Q: What does DFT-r2SCAN give for the recoil ejection of SiF from the surface of Si(111) with singly terminated top-layer atoms (7.8 per nm² carrying F instead of Cl, any others keeping Cl) (SiF recoiling as a unit along the outward normal, bound to the surface by 3 Si–Si bonds, its Si initially 1.61 Å below the uppermost atom, 1.15 nm² supercell at 0 K) (remark: this method missed its lab check on differences between elements' cohesive energies)?
A: The unrelaxed removal energy of neutral SiF (all atoms fixed) is 6.08 eV.

Q: What does DFT-r2SCAN give for the recoil ejection of NH2 from the surface of rearranged a-Si3N4 slab with NH2 and NH species (entire NH2 fragment knocked perpendicularly away from the surface, initially held by 1 N–Si bond with its N atom 0.75 Å lower than the highest atom, lateral cell area 1.16 nm², 0 K) (remark: not checked against measurements; a learned potential made the glass)?
A: The unrelaxed removal energy of neutral NH2 (all atoms fixed) is 4.96 eV.

Q: What does RPBE on r2SCAN geometries give for the recoil ejection of Se from the surface of monolayer of WSe2 (kick along the outward normal to the Se atom, which has 3 Se-W bonds to the surface and is outermost, 1.51 nm² cell at 0 K) (remark: not checked against measurements)?
A: The rigid dissociation energy for loss of neutral Se (no atoms relaxed) is 5.01 eV.

Task: estimate the HSE06 on r2SCAN geometries result for the recoil ejection of Cl from the surface of α-cristobalite SiO2(101) with 4.9 single silanols per nm², then modified (added HCl: 0.6 per nm²) (kick along the outward normal to the Cl atom, which has 1 Cl-Si bond to the surface and lies 1.59 Å below the highest atom, 1.63 nm² cell at 0 K) (remark: not checked against measurements).
Answer: rigid dissociation energy for loss of neutral Cl (no atoms relaxed) 5.01 eV

Task: estimate the r2SCAN+rVV10 on r2SCAN geometries result for the recoil ejection of F from the surface of pristine TiN(100) after an uptake of 16.8 F atoms nm⁻² (T = 0 K, cell area A = 0.71 nm², outward recoil ⊥ surface, outermost F bound to 1 surface Ti) (remark: not checked against measurements).
Answer: rigid dissociation energy for loss of neutral F (no atoms relaxed) 5.65 eV

Task: estimate the HSE06 on r2SCAN geometries result for the recoil ejection of S from the surface of monolayer of MoS2, with one top S in 16 missing (kick along the outward normal to the S atom, which has 3 S-Mo bonds to the surface and is outermost, 1.40 nm² cell at 0 K) (remark: not checked against measurements).
Answer: rigid dissociation energy for loss of neutral S (no atoms relaxed) 6.14 eV

Task: estimate the RPBE on r2SCAN geometries result for the recoil ejection of CH from the surface of 4H-SiC(000-1), with one H on each top C atom (0.98 nm² cell, 0 K, initial velocity along the outward normal given to the whole CH unit, which is anchored by 3 C-Si bonds and whose C sits 1.10 Å below the top atom) (remark: not checked against measurements).
Answer: unrelaxed removal energy of neutral CH (all atoms fixed) 9.63 eV

Task: estimate the HSE06 on r2SCAN geometries result for the recoil ejection of SiHF from the surface of hydrogen-terminated Si0.5Ge0.5 (100)-(2×1) with singly capped dimer atoms, modified by adding 0.8 × 10¹⁴ cm⁻² of HF (SiHF recoiling as a unit along the outward normal, bound to the surface by 2 Si–Si bonds, its Si initially 1.47 Å below the uppermost atom, 1.22 nm² supercell at 0 K) (remark: not checked against measurements).
Answer: unrelaxed removal energy of neutral SiHF (all atoms fixed) 4.47 eV

Q: What does DFT-r2SCAN give for the recoil ejection of N from the surface of AlN(10-10) surface without adsorbates (primary knock-on atom N, 0.84 Å deeper than the outermost atom, 4 N–Al bonds to the slab, directed along the normal toward vacuum, 0.93 nm² cell, 0 K) (remark: not checked against measurements)?
A: The rigid dissociation energy for loss of neutral N (no atoms relaxed) is 10.15 eV.

Q: What does PBEsol on r2SCAN geometries give for the recoil ejection of OH from the surface of hydroxylated monoclinic HfO2(001), with 7.6 bridging OH per nm² (1.06 nm² cell, 0 K, initial velocity along the outward normal given to the whole OH unit, which is anchored by 2 O-Hf bonds and whose O sits 0.51 Å below the top atom) (remark: not checked against measurements)?
A: The unrelaxed removal energy of neutral OH (all atoms fixed) is 6.39 eV.

Q: What does HSE06 on r2SCAN geometries give for the recoil ejection of GeH from the surface of Ge(110), with one H on each top Ge atom (kick along the outward normal to the group GeH as a whole, which has 3 Ge-Ge bonds to the surface and whose Ge lies 1.26 Å below the highest atom, 1.36 nm² cell at 0 K) (remark: the same calculation in r2SCAN missed its lab check on differences between elements' cohesive energies)?
A: The unrelaxed removal energy of neutral GeH (all atoms fixed) is 6.17 eV.

Q: What does PBEsol on r2SCAN geometries give for the recoil ejection of Al from the surface of bare Al(111) (kick along the outward normal to the Al atom, which has 9 Al-Al bonds to the surface and is outermost, 0.83 nm² cell at 0 K) (remark: the same calculation in r2SCAN missed its lab check on differences between elements' cohesive energies)?
A: The rigid dissociation energy for loss of neutral Al (no atoms relaxed) is 4.41 eV.